formula, symmetry, system, theory, result, measured
tetragonal TiNaKF6, P4/nmm, -, r²SCAN, ρ 2.62 g cm⁻³; ΔE vs. competing phases 0 meV per atom; atomization energy per atom 4.82 eV per atom, -
monoclinic NaSbSe2, P2/c, -, r²SCAN+rVV10, ρ 4.74 g cm⁻³; ΔE vs. competing phases -54 meV per atom; atomization energy per atom 3.08 eV per atom, "NaSbSe2 (β, NaCl type, high-temperature modification, Fm-3m): density 4.68 g/cm³ (directly measured, not X-ray density)"
tetragonal TaCu2LiSe4, P-42m, -, r²SCAN, ρ 5.23 g cm⁻³; ΔE vs. competing phases 0 meV per atom; atomization energy per atom 4.22 eV per atom, -
rock-salt zirconium monophosphide, -, without spin polarization, r²SCAN, ρ 5.48 g cm⁻³; atomization energy per atom 6.05 eV per atom; DOS at EF 0.45 per eV per atom, "ZrP (α, Fm-3m): density 5.43 g/cm³ (X-ray)"
orthorhombic Zn(OH)F (zinc hydroxyfluoride), Pnma, -, r²SCAN, ρ 4.51 g cm⁻³; atomization energy per atom 3.67 eV per atom, -
hexagonal RuFeBa2O6, P63mc, -, r²SCAN, ρ 6.43 g cm⁻³; atomization energy per atom 5.40 eV per atom, -
MnPdF4, Pnc2, -, r²SCAN+U, ρ 4.92 g cm⁻³; ΔE vs. competing phases 23 meV per atom, -
trigonal Rh3Si2, P-3m1, -, r²SCAN, ρ 8.79 g cm⁻³; ΔE vs. competing phases -69 meV per atom; atomization energy per atom 5.99 eV per atom; DOS at EF 0.23 per eV per atom, -
orthorhombic BaRaI3, Cmc21, -, r²SCAN+rVV10, ρ 5.39 g cm⁻³; atomization energy per atom 3.51 eV per atom, -
tetragonal NaCoO2 (sodium cobalt oxide), I-42d, -, r²SCAN+U, ρ 3.56 g cm⁻³; ΔE vs. competing phases 145 meV per atom, -
hexagonal Ni3VTa2, P63/mmc, -, r²SCAN, ρ 12.39 g cm⁻³; ΔE vs. competing phases 9 meV per atom; atomization energy per atom 6.03 eV per atom; DOS at EF 0.73 per eV per atom, -
tetragonal Sn4RuMg, I4/mcm, -, rev-vdW-DF2, ρ 7.60 g cm⁻³; DOS at EF 0.244 per eV per atom, -